Calculated properties

Q: What does r2SCAN+rVV10 give for Cu2MgGeSe4 (space group Pmn21)?
A: The K_0 is 65 GPa.

Task: estimate the DFT-r2SCAN result for hyperkagome Na4Ir3O8.
Answer: K_0 83 GPa